## Ca3MgPd2Cd4 (space group P4/mbm)
DFT (r2SCAN) results
volume: 23.0 Å³ per atom

## Lu7Ni2Te2 (space group Imm2)
r2SCAN+rVV10 results
net magnetic moment: 0.00 μB per atom

## Na3CrO3F3 (space group R3)
r2SCAN+rVV10 results
net magnetic moment: 0.00 μB per atom

## Ga4AlN5 (space group Imm2)
hybrid DFT (HSE06) results
net magnetic moment: 0.00 μB per atom

## MoP2 (space group Cmc21)
DFT-PBEsol results
resistivity at 300 K of a square wire 8 nm wide: 68.7 μΩ cm

## YCuS2 (space group P21/c)
r2SCAN, of the electrons alone, at long wavelengths results
birefringence: 0.118
refractive index: 2.911

## Al2TeO6 (space group P42/mnm)
r2SCAN+rVV10 results
strongest infrared line between 770 and 1250 cm⁻¹: 791 cm⁻¹
share of the strongest infrared line between 770 and 1250 cm⁻¹ in the strength of all: 1 %
strength of the strongest infrared line between 770 and 1250 cm⁻¹: 44 km/mol per formula unit
strength per volume of all the infrared lines between 770 and 1250 cm⁻¹: 0.51 km/mol per Å³

## KZnSb (space group P4/nmm)
hybrid DFT (HSE06) results
computed band gap: 0.00 eV

## ThGeH (space group Cmcm)
DFT (r2SCAN) results
computed band gap: 0.00 eV

## Y2AlSi3 (space group Imm2)
anisotropic Eliashberg theory in r2SCAN results
superconducting temperature by anisotropic Eliashberg theory in r2SCAN: 1.7 K

## BaB2P4 (space group C2)
DFT (r2SCAN) results
electronic permittivity by r2SCAN: 7.68

## Li3MoF6 (space group R3)
r2SCAN+U results
remark: the magnetic order is undecided
net magnetic moment: 0.30 μB per atom